Calculated properties

According to PBEsol, MnPt2Al [Cmmm] (ε_biax = +3% in the (010) plane, all other strains zero) (remark: not the ground state) has an avg. NN distance r_NN of 2.720 Å, a distance from platinum to the closest atom in its first coordination shell of 2.720 Å and a longest Pt bond length in the first coordination shell of 2.928 Å.
At the r2SCAN+D3(BJ) level, C7H5Br2NO2 [P-1] (+2% strain along [010], no Poisson relaxation) shows an avg. NN distance r_NN of 1.238 Å, a distance from bromine to the closest atom in its first coordination shell of 1.893 Å and a longest Br bond length in the first coordination shell of 1.898 Å.
At the r2SCAN level, HfZrNi8As4 [Cmmm] (+2% biaxial strain in the (100) plane, other dimensions held) shows an avg. NN distance r_NN of 2.423 Å, a distance from nickel to the closest atom in its first coordination shell of 2.354 Å and a longest Ni bond length in the first coordination shell of 2.639 Å.
According to r2SCAN, ordered Ir2Si0.5Ge0.5 [Pmn21] (lattice parameters set to Co4SiGe values) has an avg. NN distance r_NN of 2.317 Å and an average of the 13 shortest interatomic distances from the Ir site of 2.544 Å.
According to r2SCAN, BaOsN3 [Pmc21] (lattice parameters set to BaFeN3 values) has an avg. NN distance r_NN of 1.761 Å and an average of the 3 shortest interatomic distances from the Os site of 1.846 Å.
According to PBEsol, Ru6CoNi3 [P4mm] (ε_biax = -3.6% in the (001) plane, all other strains zero) has an avg. NN distance r_NN of 2.500 Å, a distance from nickel to the closest atom in its first coordination shell of 2.504 Å and a longest Ni bond length in the first coordination shell of 2.526 Å.
At the r2SCAN level, CaPdSi2Ge [I4mm] (lattice parameters set to CaPdGa2Ge values) shows an avg. NN distance r_NN of 2.627 Å and an average of the 8 shortest interatomic distances from the Si site of 2.719 Å.
According to r2SCAN, Y3AgO [P4/mbm] (lattice parameters set to Y3CuO values) has an avg. NN distance r_NN of 2.495 Å and an average of the 8 shortest interatomic distances from the Ag site of 3.137 Å.
According to r2SCAN, a sheet of Sb4S3Se3 (+1% biaxial strain in its plane) has an avg. NN distance r_NN of 2.543 Å, a thickness between the outermost atoms of 6.962 Å, a distance from selenium to the closest atom in its first coordination shell of 2.640 Å and a longest Se bond length in the first coordination shell of 2.882 Å.
At the HSE06 level, FeBiTe [P21/c] (on the lattice of FeSbTe) shows an avg. NN distance r_NN of 2.493 Å and an average of the 4 shortest interatomic distances from the Bi site of 2.701 Å.
According to r2SCAN, HfZrCdC [Amm2] ([100], [010] shear strain component = +1.12%) has an avg. NN distance r_NN of 2.396 Å, a distance from zirconium to the closest atom in its first coordination shell of 2.243 Å and a longest Zr bond length in the first coordination shell of 2.331 Å.
At the PBEsol level, Ir3Co [C2/m] (spins 120° spiral) shows an avg. NN distance r_NN of 2.627 Å.